Computed values

We ran rev-vdW-DF2 on Ru(C2H5)Cp(CO)2* → Ru(C2H4)Cp(CO)2* + H* on Ru(0001) with 7.5 co-adsorbed NH per nm² (surface cell area 1.59 nm²) (remark: the layer has a lower arrangement that the search missed) and found that its zero-point energy contribution to the forward activation barrier is -0.13 eV.
We ran r2SCAN meta-GGA on oxygen vacancy near the a-La2O3/a-SiO2 interface (0.3 Å into the amorphous SiO2 from interface 1, total charge +2, reaction: H in the O vacancy + H on a nearby anion → the vacancy + H2) (remark: one path at one site in one model; the end was held apart, and is no minimum; a doubtful saddle; no saddle lies above both ends; the reactants have a lower arrangement; only H's modes are counted; not checked against measurements) and found that its vibrational zero-point term in the forward activation barrier for ¹H is -0.118 eV, its ΔZPE of the forward barrier for D is -0.083 eV, its ΔE_ZPE,rev (H) is 0.000 eV, its zero-point shift of the backward barrier, ²H is 0.000 eV, its zero-point energy of the products minus that of the reactants, with hydrogen is -0.118 eV and its difference in zero-point energy between products and reactants, with deuterium is -0.083 eV.
When a regular Si-N bond near the interface of nitrided SiO2 on the Si(001) surface (1.5 Å into the amorphous SiO2 from interface 1, total charge 0, reaction: Si-N + HCl → Si-Cl + H-N) is calculated with r2SCAN meta-GGA (remark: one path at one site in one model; may include a change elsewhere in the stack; only H's modes are counted; not checked against measurements), the vibrational zero-point term in the forward activation barrier for ¹H is -0.066 eV, the ΔZPE of the forward barrier for D is -0.046 eV, the ΔE_ZPE,rev (H) is -0.150 eV, the zero-point shift of the backward barrier, ²H is -0.106 eV, the zero-point energy of the products minus that of the reactants, with hydrogen is 0.084 eV and the difference in zero-point energy between products and reactants, with deuterium is 0.060 eV.
We ran r2SCAN meta-GGA on an O vacancy near the interface of Al2O3 on Si(001) (2.8 Å into the amorphous Al2O3 from interface 1, the upper (001) face of Si against Al2O3, total charge 0, reaction: the O vacancy + H2 → 2 H on its cations) (remark: one path at one site in one model; only H's modes are counted; not checked against measurements) and found that its vibrational zero-point term in the forward activation barrier for ¹H is -0.034 eV, its ΔZPE of the forward barrier for D is -0.024 eV, its ΔE_ZPE,rev (H) is -0.069 eV, its zero-point shift of the backward barrier, ²H is -0.049 eV, its zero-point energy of the products minus that of the reactants, with hydrogen is 0.034 eV and its difference in zero-point energy between products and reactants, with deuterium is 0.024 eV.